{"compound": "CoNi3Al3Si", "space_group": "R3, no. 146", "method": "r2SCAN", "crystal density [g/cm³]": 6.14, "energy relative to the most stable decomposition products [meV/atom]": 46, "cohesion energy [eV atom⁻¹]": 4.85, "DOS(EF) [per eV per atom]": 0.20}
{"compound": "MgTi3C", "space_group": "Pm-3m, no. 221", "method": "r2SCAN", "crystal density [g/cm³]": 3.90, "energy relative to the most stable decomposition products [meV/atom]": 63, "cohesion energy [eV atom⁻¹]": 5.06, "DOS(EF) [per eV per atom]": 0.56}
{"compound": "Ca6Ag4Zn3", "space_group": "Cmmm", "method": "r2SCAN", "crystal density [g/cm³]": 4.07, "cohesion energy [eV atom⁻¹]": 2.42, "DOS(EF) [per eV per atom]": 0.634}
{"compound": "BaCdO2", "space_group": "Pnma, no. 62", "method": "r2SCAN", "crystal density [g/cm³]": 6.91, "energy relative to the most stable decomposition products [meV/atom]": -41, "cohesion energy [eV atom⁻¹]": 4.25}
{"compound": "La2CoGe6", "space_group": "Pm, no. 6", "method": "r2SCAN", "crystal density [g/cm³]": 6.68, "energy relative to the most stable decomposition products [meV/atom]": 96, "cohesion energy [eV atom⁻¹]": 4.46, "DOS(EF) [per eV per atom]": 0.41}
{"compound": "Rb2Co3Pd14", "space_group": "R-3m, no. 166", "method": "r2SCAN", "crystal density [g/cm³]": 9.47, "energy relative to the most stable decomposition products [meV/atom]": 98, "cohesion energy [eV atom⁻¹]": 3.77, "DOS(EF) [per eV per atom]": 0.65}
{"compound": "Nb3Ga2", "space_group": "P4/mbm, no. 127", "system": "without spin polarization", "method": "PBE", "crystal density [g/cm³]": 8.19, "cohesion energy [eV atom⁻¹]": 5.61, "DOS(EF) [per eV per atom]": 0.40}
{"compound": "Rb2Cd(CO3)2", "space_group": "R-3m, no. 166", "method": "r2SCAN", "crystal density [g/cm³]": 4.26, "energy relative to the most stable decomposition products [meV/atom]": 9, "cohesion energy [eV atom⁻¹]": 4.87}
{"compound": "Cs2MgI3Br", "space_group": "Immm, no. 71", "method": "r2SCAN", "crystal density [g/cm³]": 4.08, "energy relative to the most stable decomposition products [meV/atom]": 24, "cohesion energy [eV atom⁻¹]": 2.82}
{"compound": "caesium tetrafluoroaluminate", "space_group": "C2/c, no. 15", "method": "r2SCAN", "crystal density [g/cm³]": 3.54, "energy relative to the most stable decomposition products [meV/atom]": 26, "cohesion energy [eV atom⁻¹]": 4.93}
{"compound": "MoFeP", "space_group": "P-62m", "method": "r2SCAN", "crystal density [g/cm³]": 8.29, "DOS(EF) [per eV per atom]": 0.81}
{"compound": "ZrFeNi4", "space_group": "F-43m, no. 216", "method": "r2SCAN", "crystal density [g/cm³]": 8.42, "energy relative to the most stable decomposition products [meV/atom]": 65, "cohesion energy [eV atom⁻¹]": 5.09, "DOS(EF) [per eV per atom]": 0.47}